compound & space group & system & method & volume [Å³ per atom] \\
\hline
SnMgO2 & P21/m & -1.5% biaxial strain in the (001) plane & PET-OMAD-S (machine-learned potential) & 15.7 \\